Calculated properties

optB88-vdW//rev-vdW-DF2 gives the formation of CH₃* and OH* from CH₃OH* on ruthenium (101̄5) precovered with C₂H₅ at an areal density of 5.9 × 10¹⁴ cm⁻² (1.35 nm² cell) (remark: the same calculation in rev-vdW-DF2 missed its lab check on clean surfaces' barriers; the layer has a lower arrangement that the search missed; the search may have missed a lower arrangement of the layer; the clean surface was searched harder than the layer) a ΔΔE_TS (covered − clean, each vs. gas phase) of 0.90 eV.

RPBE//rev-vdW-DF2 gives N₂H₄* decomposition to 2 NH₂* on the (211) surface of rhodium already carrying 1.7 cyclopentadienyl (Cp) groups per square nanometer (1.78 nm² cell) (remark: the search may have missed a lower arrangement of the layer; the clean surface's cell may differ in width) a ΔΔE_TS (covered − clean, each vs. gas phase) of 0.34 eV.

rev-vdW-DF2 gives the reaction Ti(CH3CH(CH3)O)4* → Ti(CH3CH(CH3)O)3* + CH3CH(CH3)O* on Si-terminated C54-TiSi2(111) precovered with 3.3 N(CH3)2 per nm² (1.82 nm² cell) (remark: this method missed its lab check on clean surfaces' barriers; only an estimate, as no saddle converged; it binds differently on the clean surface) a ΔΔE_TS (covered − clean, each vs. gas phase) of 1.67 eV.

rev-vdW-DF2 predicts that the reaction MoCp(CO)2(NO)* → MoCp(CO)(NO)* + CO* on Mo(110) precovered with 9.1 CO per nm² (1.75 nm² cell) (remark: this method missed its lab check on clean surfaces' barriers; the barrier may be too high, as the path starts above the reactants' lowest state) has a ΔΔE_TS (covered − clean, each vs. gas phase) of 2.04 eV.

rev-vdW-DF2 predicts that the reaction Ir(C2H4)2(acac)* → Ir(C2H4)(acac)* + C2H4* on Ir(111) precovered with 23.0 B per nm² (1.61 nm² cell, acac: acetylacetonate) (remark: this method missed its lab check on clean surfaces' barriers; the layer has a lower arrangement that the search missed; the search may have missed a lower arrangement of the layer; DFT didn't follow the whole path; the clean surface's value is doubtful; it binds differently on the clean surface) has a ΔΔE_TS (covered − clean, each vs. gas phase) of 0.20 eV.

RPBE//rev-vdW-DF2 predicts that the reaction SiH₃N(CH₃)₂* → N(CH₃)₂* + SiH₃* on Si-terminated tetragonal WSi₂(112) precovered with 12.9 O per nm² (1.24 nm² cell) (remark: the surface itself rearranges; may include a further rebuilding of the surface; it binds differently on the clean surface) has a ΔΔE_TS (covered − clean, each vs. gas phase) of 1.34 eV.

optB88-vdW//rev-vdW-DF2 predicts that the reaction Al(hfac)* → Al* + hfac* on Al-terminated θ-CuAl2(001) precovered with 8.2 F per nm² (1.83 nm² cell, hfac: hexafluoroacetylacetonate) (remark: the same calculation in rev-vdW-DF2 missed its lab check on clean surfaces' barriers; the barrier may be too high, as the path starts above the reactants' lowest state; the surface itself rearranges; the layer rearranges into a higher form than its reference, and a lower one may exist; may include a further rebuilding of the surface; the clean surface's cell may differ in width; it binds differently on the clean surface) has a ΔΔE_TS (covered − clean, each vs. gas phase) of 1.63 eV.

r2SCAN+rVV10//rev-vdW-DF2 predicts that RhCl₃* + H* → RhCl₂* + HCl* on Al/Rh-terminated RhAl(110) with 11.9 H·nm⁻² preadsorbed (1.01 nm² cell) (remark: the same calculation in rev-vdW-DF2 missed its lab check on clean surfaces' barriers; the layer rearranges into a higher form than its reference, and a lower one may exist; the clean surface's value is doubtful) has a ΔΔE_TS (covered − clean, each vs. gas phase) of 1.56 eV.

RPBE//rev-vdW-DF2 gives the reaction O2* → 2 O* on Si-terminated Mo3Si(110) precovered with 17.0 O per nm² (1.35 nm² cell) (remark: the layer has a lower arrangement that the search missed; the surface itself rearranges; counts from the reactant's rearranged layer; the search may have missed a lower arrangement of the layer; may include a further rebuilding of the surface; the clean surface's value is doubtful) a ΔΔE_TS (covered − clean, each vs. gas phase) of -0.08 eV.

r2SCAN+rVV10//rev-vdW-DF2 gives the reaction AlH(CH3)2* → AlH(CH3)* + CH3* on Al-terminated RuAl(100) precovered with 1.9 chd per nm² (1.61 nm² cell, chd: 1,3-cyclohexadiene) (remark: the same calculation in rev-vdW-DF2 missed its lab check on clean surfaces' barriers; the clean surface's cell may differ in width) a ΔΔE_TS (covered − clean, each vs. gas phase) of 0.29 eV.

rev-vdW-DF2 gives the Si₂H₆* → SiH₃SiH₂* + H* step on Ni/Si-terminated NiSi(111) carrying 0.6 preadsorbed 1,4-diisopropyl-1,4-diazabutadiene (iPr-dad) ligands per nm² (1.54 nm² cell, iPr-dad: 1,4-diisopropyl-1,4-diazabutadiene) (remark: this method missed its lab check on clean surfaces' barriers; the clean surface's value is doubtful; the clean surface's cell may differ in width) a ΔΔE_TS (covered − clean, each vs. gas phase) of 0.02 eV.

r2SCAN+rVV10//rev-vdW-DF2 predicts that the reaction PtF6* → PtF5* + F* on Si-terminated PtSi(011) (axes b < a < c) precovered with 5.1 F per nm² (1.58 nm² cell) (remark: the same calculation in rev-vdW-DF2 missed its lab check on clean surfaces' barriers; the barrier may be too high, as the path starts above the reactants' lowest state; the surface itself rearranges; the layer rearranges into a higher form than its reference, and a lower one may exist; a lower path, on which other bonds change too, may exist; further bonds break past the saddle) has a ΔΔE_TS (covered − clean, each vs. gas phase) of 3.04 eV.